Calculated properties

Task: estimate the PET-OMat-S (machine-learned potential) result for NbAu4 (space group I4/m) (-0.8% uniaxial strain along [001]).
Answer: E<sub>strained</sub> − E<sub>unstrained</sub> 0.197 meV per atom and σ (uniaxial, tension positive) -0.422 GPa

Task: estimate the DFT (LDA) result for CaMgVI<sub>6</sub> (space group P312) (-1% (0001) biaxial strain).
Answer: net magnetic moment μ 0.3 μ_B/atom

Q: What does GFN1-xTB (tight binding) give for B2PAs (space group Pmc21) (+1.2% biaxial strain in the (001) plane) (remark: without LO-TO splitting)?
A: The highest optical phonon frequency at Γ is 735 cm^-1.

Task: estimate the DFT-PBEsol result for PbCd<sub>5</sub>Se<sub>6</sub> (space group R3).
Answer: elastic stiffness constant C<sub>13</sub> 36.54 GPa, elastic stiffness constant C<sub>33</sub> 43.60 GPa, elastic stiffness constant C<sub>44</sub> 10.47 GPa, Hill-averaged Poisson ratio 0.401, speed of sound (longitudinal, polycrystalline) 3.073 km s⁻¹ and transverse sound velocity v<sub>t</sub> of the polycrystalline aggregate 1.249 km s⁻¹

Task: estimate the AM05 result for K2NaLuF6 (space group I4/m) (remark: doubtful: it includes the strain energy of another functional's geometry).
Answer: enthalpy of formation -3.2 eV/atom

Task: estimate the DFT-r2SCAN result for LaSc<sub>2</sub>Zn (space group P4mm).
Answer: N(E) within ~0.2 eV of E<sub>F</sub> 1.385 states/eV per atom, mean Fermi velocity ⟨v<sub>F</sub>⟩ 1.841 10⁵ m/s, orientationally averaged unscreened plasma frequency 2.680 eV, unscreened plasma energy in the basal plane 2.883 eV, Drude ħω_p (c-axis component) 2.219 eV and direction-averaged ρλ 17.39 10⁻¹⁶ Ω m²

Q: What does DFT (LDA) give for CdI2-type tin(IV) selenide (under uniaxial strain of +2.25% in the [1-100] direction, other dimensions fixed)?
A: The computed band gap E<sub>g</sub> is 0.4 eV.
As measured, SnSe2 (P-3m1) has a band gap of 1.0 eV (n-type).

Task: estimate the PET-OMAD-S (machine-learned potential) result for Y<sub>2</sub>HfN<sub>3</sub> (space group P-3m1).
Answer: polycrystalline shear modulus in the Voigt-Reuss-Hill approximation 137.0 GPa, Hill-averaged Young's modulus 333.9 GPa, elastic stiffness constant C<sub>11</sub> 371.7 GPa, elastic stiffness constant C<sub>12</sub> 97.73 GPa, elastic stiffness constant C<sub>13</sub> 120.6 GPa and elastic stiffness constant C<sub>33</sub> 357.9 GPa

Q: What does DFT-HSE06 give for Ba<sub>2</sub>HfOS<sub>3</sub> (space group Immm)?
A: The average electron effective mass is 0.57 m_0.

Q: What does WC give for BaY3Pd (space group Pm-3m)?
A: The mean atomic volume is 34 Å³/atom.

Task: estimate the TPSS result for Pd5In (space group P2/m).
Answer: N(E) within ~0.4 eV of E<sub>F</sub> 0.879 states/eV per atom

Q: What does r2SCAN+D3(BJ) give for RbNaZnO<sub>2</sub> (space group C2/c)?
A: The mean atomic volume is 15 Å³/atom.

Task: estimate the rVV10 result for Al4S4TeSe (space group Cm).
Answer: wavenumber of the lowest-lying optical phonon at the Brillouin zone centre (negative if imaginary) 40.09 cm^-1

Q: What does BEEF-vdW give for Ge<sub>2</sub>SO<sub>3</sub> (space group Cm)?
A: The average electron effective mass is 0.36 m_0.

Task: estimate the DFT-PBEsol result for Rb<sub>4</sub>PdPtSe<sub>4</sub> (space group C2/m) (remark: doubtful).
Answer: orientationally averaged electronic relative permittivity ε<sub>r</sub>,∞ 6.295 and direction-averaged n(0) 2.509

Q: What does DFT-r2SCAN give for ZnGa<sub>4</sub>As<sub>4</sub>S (space group R3m)?
A: The enthalpy of formation is -0.5 eV/atom.

Q: What does rVV10 give for Sc<sub>2</sub>B (space group P-3m1)?
A: The N(E) within ~0.2 eV of E<sub>F</sub> is 1.444 states/eV per atom and the mean Fermi velocity ⟨v<sub>F</sub>⟩ is 2.084 10⁵ m/s.

Task: estimate the DFT-PBEsol result for Ti5MoCo4 (space group P4/mmm).
Answer: enthalpy of formation -0.4 eV/atom

Task: estimate the MACE-MPA-0 (machine-learned potential) result for V<sub>2</sub>FeNi<sub>9</sub> (space group Immm).
Answer: transverse sound velocity v<sub>t</sub> of the polycrystalline aggregate 3.441 km s⁻¹ and Debye temperature from elastic constants 509.5 K

Task: estimate the PET-MAD-S 1.6 (machine-learned potential) result for antiperovskite Sc<sub>3</sub>InN (space group Pm-3m) (uniaxial strain ∥ [111]: -1%).
Answer: E<sub>strained</sub> − E<sub>unstrained</sub> 0.983 meV per atom and σ (uniaxial, tension positive) -1.840 GPa

Task: estimate the DFT-r2SCAN result for CsInTe (space group P3m1).
Answer: ρ 4.613 g/cm³, average nearest-neighbor distance 3.322 Å, a-axis lattice constant 4.738 Å, c lattice constant 6.948 Å and average distance from In to its 3 nearest neighbors 3.098 Å

Q: What does HISS give for Pb3SnS4 (space group R-3m) (-1.2% biaxial strain in the (0001) plane)?
A: The mean atomic volume is 26 Å³/atom.

Q: What does DD-RSH-CAM give for MgHg<sub>2</sub>Zn<sub>2</sub>Te<sub>5</sub> (space group Imm2)?
A: The computed band gap E<sub>g</sub> is 1.4 eV.

Task: estimate the HSE12s result for LiAu<sub>2</sub>SbS<sub>4</sub> (space group I-4) (lattice parameters set to LiAg<sub>2</sub>SbS<sub>4</sub> values).
Answer: computed min. direct gap 1.023 eV

Q: What does DFT (LDA) give for Cs4AsI (space group R-3m)?
A: The N(E) within ~0.4 eV of E<sub>F</sub> is 0.670 states/eV per atom.

Task: estimate the DFT (LDA) result for YSc2Rh3 (space group P4/mmm).
Answer: mean atomic volume 17 Å³/atom

Q: What does r2SCAN+SOC give for Ba<sub>3</sub>Mg<sub>2</sub>Cu<sub>2</sub>As<sub>4</sub> (space group P-3m1)?
A: The computed min. direct gap is 0.842 eV.

Task: estimate the HISS result for titania (space group Pna2<sub>1</sub>) (under uniaxial strain of +2% in the [010] direction, other dimensions fixed).
Answer: computed band gap E<sub>g</sub> 5.6 eV
In the lab, unstrained TiO2 (phase not stated) shows a band gap of 3.2 eV (bulk).

Q: What does SevenNet-0 (machine-learned potential) give for SnTaNbS<sub>4</sub>O<sub>2</sub> (space group Cm) (remark: doubtful: the cell and its end members may not have kept one structure)?
A: The mixing energy relative to SnTaNbO<sub>6</sub> and SnTaNbS<sub>6</sub> in the Cm structure is -57.67 meV per atom.

Q: What does HSE06+D3 give for YHBrI (space group P6<sub>3</sub>mc)?
A: The a-axis lattice constant is 3.898 Å, the c lattice constant is 15.09 Å, the ρ is 4.961 g/cm³, the average nearest-neighbor distance is 2.625 Å, the minimum first-shell distance around Y is 2.251 Å and the distance from Y to its farthest first-shell neighbor is 2.251 Å.

Task: estimate the MS1 result for Sr<sub>2</sub>Bi<sub>2</sub>O<sub>7</sub> (space group Imma) (uniaxial strain ∥ [001]: -1.6%).
Answer: computed band gap E<sub>g</sub> 0.9 eV

Task: estimate the DFT-r2SCAN result for ZrGa<sub>2</sub> (space group P6/mmm) (applied [0001]–[11-20] shear of +4.5%) (remark: without LO-TO splitting).
Answer: highest optical phonon frequency at Γ 299 cm^-1